Cd1 O7 V2 Zn1 (C2, No. 5)
functional: DFT (PBEsol)
remark: doubtful: the cell and its end members may not have kept one structure
energy of mixing from Cd2V2O7 and Zn2V2O7 in the C2/m structure: 7.511 meV/atom